First-principles data

Within r2SCAN, MgMn9Zn2O16 (C2) is found to have a max. atomic spin moment ms of 4.420 Bohr magnetons.
Within optB88-vdW, SnPbSi₆ (R3m) is found to have a cell volume per atom of 24.3 Å3/atom.
Within WC, Ni₃Ru₄ (C2/m) is found to have a calculated electronic band gap of 0.00 eV.
Within PBEsol, ScGa₄Al₃N₈ (Pm) (under uniaxial strain of -2% in the [100] direction) is found to have a direction-averaged hole mass mh (harmonic mean) of 0.705 m_e, an energy difference ΔE with respect to the unstrained lattice of 3.668 meV atom⁻¹ and a σ_uniaxial (tensile > 0) of -5.052 GPa.
Within TASK, HfPtSi (F-43m) is found to have a direction-averaged hole mass mh (harmonic mean) of 0.380 m_e.
Within GFN1-xTB (tight binding), In₂GaAlN₄ (Cm) (under uniaxial strain of +1.5% in the [100] direction) is found to have an energy difference ΔE with respect to the unstrained lattice of 1.224 meV atom⁻¹ and a σ_uniaxial (tensile > 0) of 1.730 GPa.
Within PBEsol, Nb2Ta3 (I4/mmm) is found to have a cell volume per atom of 17.6 Å3/atom.
chalcopyrite AgInS₂ was studied in PBEsol, where its formation enthalpy equals -0.43 eV per atom.
Within PBEsol, wurtzite CdO (P63mc) (-2% biaxial strain in the (11-20) plane) is found to have an energy difference ΔE with respect to the unstrained lattice of 2.684 meV atom⁻¹ and an average of the two in-plane principal stresses (tension taken as positive) of -1.170 GPa.
PbSc₂SnO₆ (R32) was studied in MACE-MPA-0 (machine-learned potential) (remark: without LO-TO splitting), where its highest Γ-point phonon frequency equals 676 cm^-1.
Na₂CdSnSe₄ (I-42m) was studied in PBEsol, where its direction-averaged hole mass mh (harmonic mean) equals 0.633 m_e.
Within optB88-vdW, AuGaSeTe (P4/mmm) (remark: doubtful) is found to have a density of states N(E) averaged over approximately EF ± 0.2 eV of 0.639 states/eV per atom.